First-principles data

ordered FeSi1.75Ge0.25 [Imm2] by WC (remark: doubtful: it includes the strain energy of another functional's geometry) → FeGe2–FeSi2 mixing energy (P42/mnm endmembers as reference) 7.100 meV atom⁻¹